We ran rev-vdW-DF2 on an ordered monolayer of the amine C8H19N (R-NH2 → RNH2*, R = octyl) on adsorbate-free Cu(110) surface (3.72 molecules/nm², 1 per cell) (remark: not checked against measurements) and found that its work function of the bare surface is 4.73 eV.
We ran optB88-vdW on rev-vdW-DF2 geometries on an ordered monolayer of the phosphonic acid C2H7O3P (R-PO(OH)2 → RPO3H* + ½ H2, R = ethyl) on bare Ta(110) (3.72 molecules per nm², 2 per cell) (remark: not checked against measurements; noisy by about 0.05 eV) and found that its work function of the bare surface is 4.99 eV.